{"compound": "ordered Hf2.5Ti0.5Rh2(101)", "space_group": "P4/mmm", "system": "film 9.6 angstroms in thickness", "method": "DFT (r2SCAN)", "surface energy [J/m²]": 2.4}
{"compound": "NiMn2Cr(110)", "space_group": "P4/mmm", "system": "film 4.1 angstroms in thickness", "method": "DFT-PBEsol", "remark": "doubtful", "surface energy [J/m²]": 2.4}
{"compound": "TlGeSbBr6(11-20)", "space_group": "P312", "system": "film 3.6 angstroms in thickness", "method": "N12", "remark": "doubtful: it includes the strain energy of another functional's geometry", "surface energy [J/m²]": 0.1}
{"compound": "InNiNb4C2(11-20)", "space_group": "P-6m2", "system": "film 4.7 angstroms in thickness", "method": "DFT-PBEsol", "surface energy [J/m²]": 2.6}